First-principles data

PET-OMat-S (machine-learned potential) gives V3Si (space group No. 221) a ΔHf of -0.32 eV/atom. Measurements on V3Si (A15, Pm-3n) find a formation enthalpy of -37 kcal/mol, or -0.401 eV/atom (298 K). r2SCAN predicts that TaCo3 (space group No. 139) has a ΔHf of -0.05 eV/atom. MS0 predicts that BaSrNF (space group No. 160) has a ΔHf of -1.87 eV/atom. SevenNet-0 (machine-learned potential) predicts that WPt5 (space group No. 189) has a ΔHf of -0.24 eV/atom. MACE-MPA-0 (machine-learned potential) gives As3AlN4 (space group R3m) a ΔHf of 0.12 eV/atom. WC gives La2GeMoO8 (space group No. 82) (remark: doubtful: it includes the strain energy of another functional's geometry) a ΔHf of -2.69 eV/atom. PET-MAD-S 1.6 (machine-learned potential) predicts that defect stannite ZnIn2Se4 has a ΔHf of -0.76 eV/atom. WC predicts that Zr2AgAl (space group No. 123) has a ΔHf of -0.31 eV/atom. r2SCAN gives Y2OS2 (space group No. 36) (remark: doubtful: it includes the strain energy of another functional's geometry) a ΔHf of -2.95 eV/atom. r2SCAN gives Sc2IrSn (space group P4/mmm) a ΔHf of -0.85 eV/atom. r2SCAN+rVV10 gives Li4Pd4Ge (space group I4/mmm) a ΔHf of -0.44 eV/atom. AM05 gives RbNa2LaI6 (space group No. 146) (remark: doubtful: it includes the strain energy of another functional's geometry) a ΔHf of -1.47 eV/atom.